Fe2Ru3Co4Ni [#6] | MACE-MPA-0 (machine-learned potential) (remark: doubtful: the cell and its end members may not have kept one structure) | energy of mixing from Fe5Co4Ni and Ru5Co4Ni in the P4/m structure 56.73 meV/atom